First-principles data

Calculations on rhombohedral ordered Cd₀.₅Zn₀.₅Ga₂O₄ [R3m] (on the lattice of CdZnIn4O8) with DFT (LDA) yield a calculated energy band gap of 0.18 eV.

With hybrid DFT (HSE06), we obtain for Mg5S4Te [I-4m2] an atomic volume of 24.6 Å³ per atom.

With DFT (r2SCAN), we obtain for Sr2CN2F2 [P-3m1] a lowest optical phonon frequency at Γ (imaginary shown as negative) of 69.77 1/cm, a mean electronic dielectric constant ε∞ of 2.545, a polarization-averaged long-wavelength refractive index of 1.595 and a birefringence (ne − no) of 0.180.

Calculations on cubic Cu₇Al [Fm-3m] with DFT (PBEsol) yield a density of states within about 0.2 eV of the Fermi energy of 0.267 states/eV per atom.

With DFT (r2SCAN), we obtain for SrMg4InPd2 [Immm] a density of states within about 0.4 eV of the Fermi energy of 0.465 states/eV per atom and a Γ-point frequency of the computational cell's topmost phonon branch of 280.9 1/cm.

With DFT (PBEsol), we obtain for monoclinic AcLaTl₂SeS₃ [Pm] a polycrystalline longitudinal elastic wave velocity vl of 3.224 km s⁻¹, a S-wave velocity of the polycrystalline material of 1.764 km s⁻¹ and a Debye temperature (elastic) of 189.0 K.

With PET-OMAD-S+D3(BJ) (machine-learned potential), we obtain for 2H-WS₂ [P6₃/mmc] (+2% biaxial strain in the (0001) plane) a strain energy Es of 12.88 meV atom⁻¹ and a mean in-plane stress σ∥ (positive = tensile) of 6.030 GPa.

With mTASK, we obtain for CuWSe4 [P2/c] a density of states within about 0.4 eV of the Fermi energy of 0.509 states/eV per atom.

With DFT (LDA), we obtain for tetragonal ordered KNaS₀.₅Se₀.₅ [P4mm] a heat of formation of -1.16 eV/atom.

With DFT (r2SCAN), we obtain for orthorhombic In₄Sb₃Se [Pmm2] an atomic volume of 27.7 Å³ per atom.

With DFT (PBEsol), we obtain for rhombohedral Ba₂Co₂Zn [R-3m] a density of states within about 0.2 eV of the Fermi energy of 1.291 states/eV per atom, a spin polarisation near the Fermi level of -37.79 %, a C11 of 91.46 GPa, a C12 of 42.19 GPa, a C13 of 4.03 GPa and a C33 of 27.80 GPa.

Calculations on trigonal MgScPt₂Ga₂ [P-3m1] with hybrid DFT (HSE06) yield a calculated energy band gap of 0.00 eV.